Within HSE06 ΔSCF on r2SCAN+rVV10 geometries, a surface Al atom (bonded to 3 N, and to F of the adsorbate; level with the adsorbate-free surface's top heavy atom; one of 4 alike) beside reacted MoF6 (split into F4Mo (on Al and N) and 2 × F (on Al)) on bare, unpassivated (10-10) AlN (coverage = 1.08/nm2) (remark: its lab check passed, but had no case like this; its calibration, in a metal, may not carry over; other products may be lower) is found to have a binding energy Eb of the aluminum 2p3/2 level with respect to the vacuum level of the surface without adsorbates (calibrated to one measured line) of 78.01 eV.
Within r2SCAN ΔSCF on r2SCAN+rVV10 geometries, a surface Al atom (bonded to 9 Al, and to W of the adsorbate; 0.2 Å above the adsorbate-free surface's top heavy atom) beside the adsorbed product of the step W(CO)5* → W(CO)4* + CO* (earlier: W(CO)6 dissociates at its bond to CO) on clean (111) surface of aluminum (coverage = 0.91/nm2) (remark: its lab check passed, but had no case like this; the product may have lower forms) is found to have an Al 2p3/2 core-level binding energy relative to EF (calibrated against one experimental peak) of 72.75 eV, an aluminum 2p3/2 core-electron binding energy shift (ΔCEBE) from the same level in the substrate of 0.10 eV, an initial-state term of ΔEB(Al 2p3/2) relative to the substrate line of 0.21 eV and a final-state contribution to the Al 2p3/2 core-level shift relative to the substrate peak of -0.11 eV.